{"formula": "GeCr₂SiTe₆", "sg": "R3", "case": "freestanding sheet, 1 monolayer", "xc": "PBE+D3(BJ)", "ionisation energy [eV]": 4.83}
{"formula": "Al5InN6", "sg": "P31m", "xc": "PBE", "VRH shear modulus G [GPa]": 106.3, "E_Hill [GPa]": 266.5, "formation energy referenced to the P63mc phases of InN and AlN [meV atom⁻¹]": 23.27, "Hill-averaged Poisson ratio": 0.253, "empirical Vickers hardness estimate [GPa]": 16.05, "longitudinal sound speed in the polycrystalline material [km s⁻¹]": 8.915}
{"formula": "PbSiC₂", "sg": "P3m1", "case": "gallium-for-lead substitution (site 2 of 4), 8.33% Ga doping", "xc": "PBE", "remark": "doubtful", "total magnetic moment per cell [μ_B]": 0.242, "largest atomic spin magnetic moment [μ_B]": 0.029}
{"formula": "ZrTiN(010)", "sg": "Cmmm", "case": "film thickness 7.7 Å", "xc": "PBE", "mean density of states in a window of roughly ±0.2 eV centred on E_F [states/eV per atom]": 1.002}
{"formula": "Al₅In₃P₄As₄", "sg": "P1", "xc": "r²SCAN", "mean Al–neighbor distance (4 nearest neighbors) [Å]": 2.430}
{"formula": "MgZnAl₄O₈", "sg": "F4̄3m", "xc": "MACE-MPA-0+D3(BJ) (machine-learned potential)", "transverse acoustic velocity v_T in polycrystalline form [km s⁻¹]": 5.007, "θ_D from the mean sound velocity [K]": 783.5}
{"formula": "zinc-blende SnGe(110)", "case": "6.6 Å layer with hydrogen surface passivation", "xc": "PBEsol", "conduction band minimum below the vacuum level [eV]": 3.65}
{"formula": "Li₆SbAs", "sg": "R3̄m", "case": "neutral antimony vacancy defect, 32-atom simulation cell", "xc": "AM05", "remark": "doubtful: the moment doesn't fit the electron count, so bands are partly filled on this k-mesh", "total magnetic moment per cell [μ_B]": 0.753, "largest atomic spin magnetic moment [μ_B]": 0.055}